Simulation summary

According to AM05, InAl2N2P in P3m1 (remark: doubtful: it includes the strain energy of another functional's geometry) has a formation energy of -0.5 eV per atom.
According to PBEsol, a neutral tellurium vacancy defect (site 1 of 5) in ordered Hg0.8Zn0.2Te in Cm (30-atom supercell) has a mean outward shift of the defect site's first shell of neighbours of -0.190 Å and a largest shift of a host atom of 2.374 Å.
At the r²SCAN level, Ga substituting for Sn in SnSiO4 in P-421m (1 in 4) shows a substitution energy of 0.8 eV.
According to revTPSS, TiWMo2Al12 in P-1 has a density of states within about 0.4 eV of the Fermi level of 0.317 states/eV per atom.
According to LDA, Mg4SnGeSi2N8 in P1 has a volume of 12 Å³ per atom.
According to PBEsol, a strontium-for-sodium substitution (14-fold site) in ordered Na0.5Li0.5C in C2 (on 1 of 6 sublattice sites) has a theoretical widest gap near the Fermi level of 2.724 eV and a theoretical gap between filled and empty levels of 0.000 eV.
At the HSE06@PBE level, a neutral selenium vacancy defect (site 2 of 2) in ordered CdS0.6Se0.4 in Cm (30-atom supercell) shows a theoretical widest gap near the Fermi level of 1.652 eV and a theoretical gap between filled and empty levels of 1.652 eV.
According to PBEsol, Al2AsP in P-4m2 (remark: doubtful) has a mean electronic relative permittivity of 8.884 and a long-wavelength refractive index (mean over directions) of 2.981.
According to PBE, YNbO4 (001) in P2/c (7.9 Å thick layer) (remark: doubtful: it includes the strain energy of another functional's geometry) has a surface energy of 0.7 J/m².
At the PBEsol level, NbVN2 in P3m1 shows a formation energy of -0.9 eV per atom.
According to PBEsol, CoAg (11-20) in P-6m2 (5.3 Å thick layer) has a work function of 4.4 eV.
At the PBE+D4 level, a (100)-cut slab of Ca3Hg2 (approx. thickness 8 Å, Ag instead of the outermost Hg) (remark: doubtful) shows a density of states within about 0.2 eV of the Fermi level of 0.766 states/eV per atom.
According to LDA, As2SSeBr2 in P21/m has an electron effective mass of 0.31 electron masses.
According to PBE, the (110) surface of Heusler Co2MnGa in Fm-3m (6.1 Å film) has a spin polarisation near the Fermi level of -6.62 % and a largest spin moment on one atom of 3.174 μB.
At the MACE-MPA-0 (machine-learned potential) level, Mg2HfTiO6 in P4/mmm shows a volume of 12 Å³ per atom.
At the PBE0@PBE level, Ta2O5 (010) in Cmmm (13.1 Å thick layer) shows an ionization energy of 7.2 eV.
According to PBEsol, Cd substituting for In in InGa2AlO6 in R3 (1 in 4) has a net spin moment of the cell of 1 μB and a largest spin moment on one atom of 0.099 μB.
According to PET-OMAD-S (machine-learned potential), ordered ZnS0.75Se0.25 in Cm has a volume of 20 Å³ per atom.
According to PET-OMat-S (machine-learned potential), ZrNbCN in P4/mmm has a volume of 12 Å³ per atom.
According to PBE, TaWMo in I4mm has a density of states within about 0.2 eV of the Fermi level of 0.377 states/eV per atom and a mean Fermi velocity of 8.226 10⁵ m/s.
According to PBEsol, CaMg2Bi2 (0001) in P-3m1 (15.2 Å thick layer) (remark: doubtful) has a theoretical band gap of 0.7 eV.
According to LDA, the (10-10) surface of HfZr2N3 in P-3m1 (8.3 Å film) has a work function of 3.6 eV.
According to LDA, Te3Se5 in Pm-3m (remark: doubtful: it includes the strain energy of another functional's geometry) has an energy of mixing from Te and Se in the Pm-3m structure of 2.169 meV/atom.
At the HSE06@PBE level, a (100)-cut slab of GaAlO3 (~12 Å thick, indexed on the ordered crystal's axes, outermost Al replaced by In) shows an ionization energy of 7.8 eV.